With r2SCAN, we obtain for Pd2PtAg2 [R-3m] an imaginary dielectric function ε2 (interband only) at 3 eV of 9.1 and an imaginary dielectric function ε2 (interband only) at 5 eV of 4.1.
Calculations on Cs1 Hg2 [Imma] with r2SCAN yield a volume per atom of 38.3 A^3/atom.
With r2SCAN, we obtain for Ti6Ni2N [C2/m] a Ti 3d PDOS at EF (states/eV/Ti atom) of 0.91, a Ni 3d PDOS at EF (states/eV/Ni atom) of 0.39 and a N 2p PDOS at EF (states/eV/N atom) of 0.044.
Calculations on sodium hydrosulfide (NaSH) [P21/m] with r2SCAN shifted to the HSE06 gap yield a n∞ of 1.80, an ε∞ of 3.25, a refractive index at 589 nm of 1.85, a long-wavelength refractive-index anisotropy of 0.022, a birefringence Δn at 589 nm of 0.014 and a νd of 25.
With r2SCAN, we obtain for ScNiGa [Pnma] a spectral width of the indefinite-permittivity range of 0.00 eV and an average interband ε₂ between 800 and 2500 nm of 33.
With r2SCAN+rVV10, we obtain for N2 Tb4 Te3 [Pnna] a mean Bader basin volume V_Bader of Tb of 17.5 Å^3, a mean Bader basin volume V_Bader of N of 17.3 Å^3 and a mean Bader basin volume V_Bader of Te of 42.6 Å^3.
With r2SCAN, we obtain for Co1 Ni5 [Amm2] a mean Bader basin volume V_Bader of Co of 10.3 Å^3 and a mean Bader basin volume V_Bader of Ni of 10.6 Å^3.
Calculations on Ni1 Ta4 Te4 [Pbam] with r2SCAN+rVV10 yield a density of states at the Fermi energy of 0.74 per eV per atom.